[DFT-r2SCAN] ZnSb2O6 in P42/mnm, (100) surface: surface energy = 1.33 J/m²
[DFT-r2SCAN] (001) TiSi39C40 surface in #6 (remark: may be polar): surface energy = 3.88 J/m²